DFT results

At the r²SCAN level, a (110)-oriented cubic GaRhFeZr surface (F-43m, cubic) (4.3 Å thick) shows a magnetization M of 0.44 μ_B/atom. At the r²SCAN level, a (11-20)-oriented trigonal PdIrBaO6 surface (P312, trigonal) (5.2 Å thick) shows a magnetization M of 0.10 μ_B/atom.